Calculated properties

When the reaction TiCl4 → TiCl3* + Cl* on bare Ru(0001) surface (lateral cell area: 1.01 nm²) is calculated with optB88-vdW//r2SCAN+rVV10 (remark: not checked against measurements; other bonds change too), the reaction energy (from the separated reactants to the adsorbed products) is -2.93 eV.